First-principles data

barium silicide BaSi2 in P4332, Ga_Si, substitution level 1/16; r2SCAN meta-GGA; length of lattice vector a 6.755 Å; average distance from the dopant site to its 3 nearest neighbors 2.517 Å; relative change in mean atomic volume 0.642 %
Hf8CN5 in P1, O_N (site 4 of 5), substitution level 1/10; r2SCAN meta-GGA; length of lattice vector a 4.538 Å; lattice parameter b 5.578 Å; c 8.495 Å; average distance from the dopant site to its 6 nearest neighbors 2.325 Å; relative change in mean atomic volume 0.058 %
Ca2PtAu intermetallic in Amm2, Zr_Ca (next to 4 Au and 3 Pt), substitution level 1/12; r2SCAN meta-GGA; length of lattice vector a 4.516 Å; lattice parameter b 3.915 Å; c 10.66 Å; average distance from the dopant site to its 7 nearest neighbors 2.864 Å; relative change in mean atomic volume -1.427 %
YTa3N6 in P21/m, P substituting for N (site 6 of 6), 1 in 24; HSE06 hybrid DFT; length of lattice vector a 8.568 Å; lattice parameter b 3.182 Å; c 8.929 Å; average distance from the dopant site to its 5 nearest neighbors 2.469 Å; relative change in mean atomic volume 2.968 %
ordered Ga0.625Al0.375Sb in Cm, Se_Sb (site 2 of 8), substitution level 1/24; r2SCAN meta-GGA; length of lattice vector a 7.550 Å; lattice parameter b 4.356 Å; c 28.41 Å; average distance from the dopant site to its 4 nearest neighbors 2.624 Å; relative change in mean atomic volume 0.094 %
scandium nickel arsenide ScNi4As2 in P42/mnm; r2SCAN meta-GGA; length of lattice vector a 7.049 Å; c 3.708 Å
ordered CuGa0.75Al0.25O2 in P2/m, Pb_Cu (site 1 of 2), substitution level 1/8; r2SCAN meta-GGA; length of lattice vector a 5.099 Å; lattice parameter b 2.937 Å; c 11.71 Å; average distance from the dopant site to its 2 nearest neighbors 2.230 Å; relative change in mean atomic volume 3.019 %
strontium gold tin germanide Sr2Au3Sn4Ge in C222, Pt_Au (5-fold site), substitution level 1/9; r2SCAN meta-GGA; length of lattice vector a 6.715 Å; lattice parameter b 6.678 Å; c 11.26 Å; average distance from the dopant site to its 5 nearest neighbors 2.681 Å; relative change in mean atomic volume -0.797 %